Computed values

transition-state theory on r²SCAN+rVV10 run on amorphous HfO2 with 6.7 OH per nm², reaction MoO2Cl2 → MoO2Cl* + Cl* at a full inhibitor layer of acetylacetone (enol) (bound by Hacac + OH* → C5H7O2* + H2O; 3.3 per nm²), less one molecule per cell,, 1.19 nm² cell, gas at 10 Pa (remark: not checked against measurements; from a constrained structure, not a true saddle; one patch of a glass that a learned potential made; the inhibitors move aside, over an unknown barrier; the top may be a constrained point on the way into the layer; the top of the way in, as none of the reaction's own was located; with estimated vibrations) finished: log10 of the first-order rate constant for reaction of the adsorbed species, in s⁻¹, at 400 °C = 5.4
transition-state theory on rev-vdW-DF2//r²SCAN+rVV10 run on clean TiN (100) facet, reaction [C6H6N]* + SiH3(NSi2H6) → NSi2H6* + [C6H6N]SiH3* at a full inhibitor layer of aniline (bound by aniline → C6H6N* + ½ H2; 4.5 per nm²), less one molecule per cell,, 1.78 nm² slab cell, gas phase at 10 Pa (remark: not checked against measurements; an unconfirmed saddle; with estimated vibrations) finished: log10 of the first-order rate constant for reaction of the adsorbed species, in s⁻¹, at 250 °C = -3.8
transition-state theory on rev-vdW-DF2//r²SCAN+rVV10 run on bare Cu(111), reaction Ru(acac)2(CO)2 → Ru(acac)(CO)2* + acac* (Ru(acac)2(CO)2 = bis(acetylacetonato)dicarbonylruthenium) at a full inhibitor layer of aniline (bound by aniline → C6H6N* + ½ H2; 5.4 per nm²), less one molecule per cell,, 1.48 nm² cell, gas at 10 Pa (remark: not checked against measurements; a higher saddle may lie on the way; a surface atom is drawn up, over an unknown barrier; an unconfirmed saddle; the inhibitors move aside, over an unknown barrier; with estimated vibrations) finished: log10 of the first-order rate constant for reaction of the adsorbed species, in s⁻¹, at 250 °C = -10.8
transition-state theory on optB88-vdW//r²SCAN+rVV10 run on clean (110) surface of tungsten, reaction [C6H5N]H* + Ta(NtBu)(NMe2)3 → [C6H5N]Ta(NtBu)(NMe2)2* + HNMe2 (Ta(NtBu)(NMe2)3 = (tert-butylimido)tris(dimethylamido)tantalum) at a full inhibitor layer of aniline (bound by aniline → C6H6N* + ½ H2; 2.7 per nm²), 1.48 nm² slab cell, gas phase at 10 Pa (remark: not checked against measurements; with estimated vibrations) finished: log10 of the first-order rate constant for reaction of the adsorbed species, in s⁻¹, at 250 °C = -2.7